Compound  Symmetry  Case  Method  Remark  Energy of substitution [eV]
Zr2Ta2MoC5  C2/m, No. 12  N replacing C (N_C) (next to 6 Ta), 1 in every 15 substituted  BEEF-vdW  doubtful: it includes the strain energy of another functional's geometry  -0.69